DFT results

hybrid DFT (HSE06) run on LaMg4Cu (space group P-62m, no. 189), r2SCAN-optimized geometry finished: ballistic conductance per unit area across the (0001) plane = 0.594 ×10¹⁵ S/m², ballistic conductance per unit area across the (10-10) plane = 0.248 ×10¹⁵ S/m², ballistic conductance per unit area across the (11-20) plane = 0.251 ×10¹⁵ S/m², ballistic conductance per unit area across the (10-11) plane = 0.551 ×10¹⁵ S/m²
r²SCAN+rVV10 run on t-phase ZrO2 (space group P42/nmc) with 6.25 cation% Lu and 6.25 cation% Nb, fully relaxed, single Zr28Lu2Nb2O64 SQS finished: V per cation = 33.65 Å³